DFT results

RbHgGa$_{2}$I$_{8}$ in P$\bar{3}$ was studied in hybrid DFT (HSE06), where its theoretical band gap equals 0.52 eV.
Within hybrid DFT (HSE06), C$_{10}$H$_{18}$MgN$_{12}$O$_{6}$ in P$\bar{1}$ is found to have a theoretical band gap of 4.11 eV.